Simulation summary

1. V2P [Pnma]: RPBE//rev-vdW-DF2 (remark: not checked against measurements) harmonic enthalpy of formation at 298 K (from solid V and black phosphorus) -0.782 eV/atom
2. rock-salt TiN [Fm-3m]: r2SCAN+rVV10//rev-vdW-DF2 (remark: not checked against measurements) harmonic enthalpy of formation at 298 K (from solid Ti and N2 gas at 1 bar) -2.033 eV/atom
3. NbCl5 (niobium pentachloride) [C2/m]: RPBE//rev-vdW-DF2 (remark: not checked against measurements; has imaginary modes) harmonic enthalpy of formation at 298 K (from solid Nb and Cl2 gas at 1 bar) -1.190 eV/atom
4. IrB (iridium monoboride) [Cmcm]: rev-vdW-DF2 (remark: not checked against measurements) harmonic enthalpy of formation at 298 K -0.207 eV/atom
5. Hf3P [P42/n]: optB88-vdW//rev-vdW-DF2 (remark: not checked against measurements) harmonic enthalpy of formation at 298 K (from solid Hf and black phosphorus) -0.778 eV/atom
6. Cu4O3 [Fddd]: RPBE//rev-vdW-DF2 (remark: not checked against measurements; open d shells are described poorly without a U) harmonic enthalpy of formation at 298 K (from solid Cu and O2 gas at 1 bar) -0.391 eV/atom
7. L10 PtZn [P4/mmm]: optB88-vdW//rev-vdW-DF2 (remark: not checked against measurements) harmonic enthalpy of formation at 298 K -0.563 eV/atom
8. γ-Ir2Zn11: rev-vdW-DF2 (remark: not checked against measurements) harmonic enthalpy of formation at 298 K -0.180 eV/atom
9. CuP10 [P-1]: r2SCAN+rVV10//rev-vdW-DF2 (remark: not checked against measurements) harmonic enthalpy of formation at 298 K (from solid Cu and black phosphorus) -0.071 eV/atom
10. Ta2O5 [C2/m]: rev-vdW-DF2 (remark: not checked against measurements; has imaginary modes) harmonic enthalpy of formation at 298 K (from solid Ta and O2 gas at 1 bar) -2.950 eV/atom
11. NaCl-type scandium phosphide: optB88-vdW//rev-vdW-DF2 (remark: not checked against measurements) harmonic enthalpy of formation at 298 K (from solid Sc and black phosphorus) -1.614 eV/atom
12. Magnéli phase Ti6O11: rev-vdW-DF2 (remark: not checked against measurements; has imaginary modes; its phonons are doubtful; open d shells are described poorly without a U) harmonic enthalpy of formation at 298 K (from solid Ti and O2 gas at 1 bar) -3.172 eV/atom
13. δ-Pd2Al3 [P-3m1]: optB88-vdW//rev-vdW-DF2 (remark: counts from a falsely ferromagnetic state of an element) harmonic enthalpy of formation at 298 K -0.787 eV/atom
14. Nb3P [P42/n]: optB88-vdW//rev-vdW-DF2 (remark: not checked against measurements) harmonic enthalpy of formation at 298 K (from solid Nb and black phosphorus) -0.622 eV/atom
15. Ni5Al3 [Cmmm]: optB88-vdW//rev-vdW-DF2 harmonic enthalpy of formation at 298 K -0.570 eV/atom
16. Nb4C3 [Pm-3m]: RPBE//rev-vdW-DF2 (remark: not checked against measurements; has imaginary modes) harmonic enthalpy of formation at 298 K -0.444 eV/atom
17. rock-salt hafnium carbide [Fm-3m]: rev-vdW-DF2 (remark: not checked against measurements) harmonic enthalpy of formation at 298 K -1.042 eV/atom
18. TaI4 (tantalum tetraiodide) [P-1]: rev-vdW-DF2 (remark: not checked against measurements) harmonic enthalpy of formation at 298 K (from solid Ta and I2 gas at 1 bar) -0.737 eV/atom
19. skutterudite iridium triphosphide: rev-vdW-DF2 (remark: not checked against measurements) harmonic enthalpy of formation at 298 K (from solid Ir and black phosphorus) -0.650 eV/atom
20. L10 PdZn [P4/mmm]: r2SCAN+rVV10//rev-vdW-DF2 (remark: not checked against measurements; counts from a falsely ferromagnetic state of an element) harmonic enthalpy of formation at 298 K -0.597 eV/atom
21. Magnéli phase V5O9: r2SCAN+rVV10//rev-vdW-DF2 (remark: not checked against measurements; open d shells are described poorly without a U) harmonic enthalpy of formation at 298 K (from solid V and O2 gas at 1 bar) -2.721 eV/atom
22. beta-molybdenum diboride [R-3m]: optB88-vdW//rev-vdW-DF2 (remark: not checked against measurements) harmonic enthalpy of formation at 298 K -0.414 eV/atom
23. η2-CuAl [C2/m]: optB88-vdW//rev-vdW-DF2 harmonic enthalpy of formation at 298 K -0.225 eV/atom
24. rutile NiF2 [P42/mnm]: optB88-vdW//rev-vdW-DF2 (remark: not checked against measurements; open d shells are described poorly without a U) harmonic enthalpy of formation at 298 K (from solid Ni and F2 gas at 1 bar) -1.880 eV/atom
25. D88 Zr5Si3: r2SCAN+rVV10//rev-vdW-DF2 harmonic enthalpy of formation at 298 K -0.893 eV/atom
26. Pt2Si [I4/mmm]: rev-vdW-DF2 harmonic enthalpy of formation at 298 K -0.668 eV/atom
27. tetragonal Nb3Si: r2SCAN+rVV10//rev-vdW-DF2 harmonic enthalpy of formation at 298 K -0.487 eV/atom
28. Ta3B2 [P4/mbm]: r2SCAN+rVV10//rev-vdW-DF2 (remark: not checked against measurements) harmonic enthalpy of formation at 298 K -0.765 eV/atom
29. AlB2-type vanadium diboride [P6/mmm]: rev-vdW-DF2 (remark: not checked against measurements) harmonic enthalpy of formation at 298 K -0.752 eV/atom
30. Pt8Al21 [I41/a]: rev-vdW-DF2 harmonic enthalpy of formation at 298 K -0.755 eV/atom
31. γ-zirconium monohydride: r2SCAN+rVV10//rev-vdW-DF2 (remark: not checked against measurements) harmonic enthalpy of formation at 298 K (from solid Zr and H2 gas at 1 bar) -0.484 eV/atom
32. rhombohedral boron carbide: r2SCAN+rVV10//rev-vdW-DF2 (remark: not checked against measurements) harmonic enthalpy of formation at 298 K -0.053 eV/atom